Sr2AgZn5 in #63
functional: r2SCAN
Zn–Zn nearest-neighbor distance: 2.53 Å
nearest-neighbour bond length d(Ag–Zn): 2.69 Å
nearest-neighbour bond length d(Sr–Zn): 3.23 Å

La3Mg2Ga in #164
functional: r2SCAN
nearest-neighbour bond length d(La–Ga): 3.33 Å
nearest-neighbour bond length d(La–Mg): 3.33 Å

Tl5TaSe6 in #12
functional: r2SCAN+rVV10
nearest-neighbour bond length d(Ta–Se): 2.57 Å
nearest-neighbour bond length d(Tl–Se): 2.95 Å

KV6O11 in #4
functional: r2SCAN+U
nearest-neighbour bond length d(V–O): 1.73 Å
nearest-neighbour bond length d(K–O): 2.77 Å

Ca3HfZr2N6 in C2/m
functional: r2SCAN
nearest-neighbour bond length d(Hf–N): 2.24 Å
nearest-neighbour bond length d(Zr–N): 2.25 Å
nearest-neighbour bond length d(Ca–N): 2.48 Å

Ta6Mo5Fe in #71
functional: r2SCAN
nearest-neighbour bond length d(Ta–Mo): 2.74 Å
nearest-neighbour bond length d(Ta–Fe): 2.75 Å

Th3Pd4 in R-3
functional: r2SCAN
Pd–Pd nearest-neighbor distance: 2.88 Å
nearest-neighbour bond length d(Th–Pd): 2.88 Å

CoNi4Zn in #123
functional: r2SCAN
nearest-neighbour bond length d(Co–Ni): 2.46 Å
Ni–Ni nearest-neighbor distance: 2.46 Å
Zn–Zn nearest-neighbor distance: 2.50 Å